{"compound": "polar Pca2₁ phase of ZrO2 with 6.25 cat.% Nd and compensating vacancies on 1.56% of O sites", "system": "(001) film with εxx = εyy = +2% in the film plane, one Zr30Nd2O63 SQS supercell, all polar units switched together via the tetragonal phase", "method": "GGA-PBEsol", "remark": "not checked against measurements; the tetragonal structure is distorted", "energy of the switched state referenced to the as-built state, dopants staying on the same sites [meV per formula unit]": 23.1, "half the switched polarization along c [μC/cm²]": 40.6}
{"compound": "polar Pca2₁ phase of HfO2 with 12.5 cat.% Sc and compensating vacancies on 3.12% of O sites", "system": "0% biaxially strained (001) film, disorder represented by a single Hf28Sc4O62 SQS, concerted polarization flip, polar and spacer layers exchanging roles", "method": "r²SCAN", "remark": "not checked against measurements", "energy of the switched state referenced to the as-built state, dopants staying on the same sites [meV per formula unit]": 28.4, "half the switched polarization along c [μC/cm²]": 43.6}